Simulation summary

At the RPBE level, W substituting for Si at the coincidence interface of tetragonal MoSi2(110) with Ti-terminated TiN(111) (one solute atom per 0.71 nm², matched at 4:9 surface cells, rotated by 0.1°, TiN strained by 0.9% and 0.6%) (remark: not checked against measurements; an idealized interface, with no sites tried inside the TiN) shows an E_seg at the most stable segregation site, relative to a substitutional site in bulk MoSi2 (negative if bound) of -1.86 eV.